M-phase (P21/c) ZrO2 (110) film with 5 layers of metal ions and vacuum on both sides, bare | PBEsol on r2SCAN+rVV10 geometries (remark: not checked against measurements) | γ_surf (mean of both faces) 1.6 J m-2 | E_rel (reference: bulk monoclinic P21/c) 767.4 meV per cation | vacuum-level difference ΔE_vac between the two sides (absolute value) 0.04 eV